Calculated properties

NiPtFe (P3m1, no. 156), -1% (0001) biaxial strain by PBE → V/N 13 A^3/atom
LaCBr, two-dimensional (2D) nanosheet by PBE → mean distance to the closest neighbouring atom 2.296 Å, height difference Δz between the highest and lowest atoms 6.934 Å, lattice constant a 4.089 Å, b lattice parameter 7.497 Å, average distance from the La site to its first coordination shell 2.505 Å
CGeSi₄ (P3m1, no. 156) by r2SCAN (remark: doubtful) → DOS within ~0.2 eV of E_F 0.065 states/eV per atom
AlGa₃In₂N₆ (Cm, no. 8) by mBJ → computed energy gap 2.1 eV
GaInScN₃ (P3m1, no. 156) by PBE → V/N 14 A^3/atom
tungsten(IV) oxide (P6₃/mmc, no. 194) by optB88-vdW (remark: without LO-TO splitting) → highest Γ-point phonon frequency 715 cm^-1
Cd2SnGeO6 (R3), at 12 GPa by B3LYP → computed energy gap 3.2 eV
GeZr3O8 (P-4m2) by PBE → hole effective mass (harmonic mean over directions) 1.245 m0
Ti₂KCP (P4mm, no. 99), -2.25% (110) biaxial strain by PBEsol (remark: doubtful) → DOS within ~0.2 eV of E_F 0.342 states/eV per atom
NbP₄ (P4/mmm, no. 123) by PBE → V/N 17 A^3/atom
Ga6AlN3As4 (R3m), +1% biaxial strain in the (0001) plane by PBEsol → V/N 18 A^3/atom
Mo₃Nb (P2/m, no. 10) by LDA → DOS within ~0.2 eV of E_F 0.502 states/eV per atom, average v_F 7.324 10⁵ m/s